H-covered Si(001)-(2×1) with rebonded SB step edges, apart from the reacting sites, reaction Si3H8(g) → Si2H5* + SiH3* (dissociative adsorption) at the two atoms of the upper terrace's last dimer (bare Si and bare Si), 4.73 nm² surface cell; RPBE//r²SCAN+rVV10 (remark: r2SCAN+rVV10 missed its lab check on barriers); activation energy from the adsorbed state: 0.27 eV; relative energy of the transition state (zero = separated reactants): 0.62 eV; reverse barrier: 2.35 eV; overall barrier height, largest energy difference between any state and a later, higher one: 0.62 eV
dissociative ionization of gas-phase BF3(OH2) by electron impact to give BF2(OH2)⁺ + F + 2e⁻; B2GP-PLYP-D3(BJ)//ωB97X-D3(BJ) (remark: not checked against measurements); 0 K thermochemical limit for the reaction: 13.03 eV
amorphous InGaZnO_x (In/Ga/Zn molar ratio 5/1/3), O atom (bonded to 3 In and 1 Ga at 1.88 to 2.25 Å), defect-free quenched configuration #2; r²SCAN with semicore states (remark: such values missed their lab check; a learned potential made the glass); C_Q(¹⁷O): 2.26 MHz
amorphous InGaZnO_x (In/Ga/Zn molar ratio 2/1/3), Ga atom (bonded to 5 O at 1.88 to 2.01 Å), defect-free quenched configuration #1; LAK on r²SCAN geometries (remark: such values missed their lab check; a learned potential made the glass); C_Q (e²qQ/h) of ⁷¹Ga: 22.3 MHz
dried amorphous SiO2, with strained, exposed Si and 1.4 free OH per nm², N atom (in C2H6N; bonded to 2 C, and to Si of the surface) of reacted Ta(NMe2)5 (split into C8H24N4Ta (on O) and C2H6N (on Si)), coverage 0.69 per nm²; HSE06 ΔSCF on r²SCAN+rVV10 geometries (remark: its lab check passed, but had no case like this; one small patch, and a learned potential made the glass; the surface is metastable, as it has a lower form; other products may be lower); BE(N 1s) relative to E_vac of the surface prior to adsorption (single-line experimental calibration): 404.57 eV
1.3×10²¹ cm⁻³ Sb-doped SiC (polytype 4H, P63mc, C-site dopant fraction 2.78%), periodic neutral impurity centers of 3m symmetry, hexagonal site with a first shell of 4 Si, pristine r2SCAN lattice vectors, non-SOC calculation; r2SCAN meta-GGA (remark: not checked against measurements; another form is close in energy, and other methods may prefer it; the valence band edge is ill-defined); theoretical average energy of the dopant-induced band in the gap above E_v: 0.36 eV; theoretical lowest energy of the dopant-induced band in the gap, referenced to the top of the valence band: -0.01 eV; theoretical upper edge of the dopant-induced band in the gap with respect to the valence-band maximum: 0.64 eV; occupancy of the in-gap impurity band: 100 %; Sb-projected weight of the in-gap impurity band: 32 %; contribution of the atoms neighboring Sb to the in-gap impurity band: 13 %
the reaction Al(MeCp)* → Al* + (MeCp)* on Al/Sc-terminated Al3Sc(111); harmonic transition-state theory on RPBE//rev-vdW-DF2 (remark: DFT didn't follow the whole path); 200 °C forward rate constant, log10(k/s⁻¹): 4.2; 300 °C forward rate constant, log10(k/s⁻¹): 5.5; 400 °C forward rate constant, log10(k/s⁻¹): 6.4; log10 of the reverse reaction rate per site in s⁻¹ at unit coverages and 300 °C: 7.0; log10 of the reactive sticking coefficient at 300 °C: -1.1
gas-phase dissociative ionization e⁻ + Ru(OMe) → Ru + OCH3⁺ (rearranged) + 2 e⁻; CCSD(T)//ωB97X-D3(BJ) (remark: not checked against measurements; an atom's spin-orbit lowering may be too small); 0 K thermochemical limit for the reaction: 9.94 eV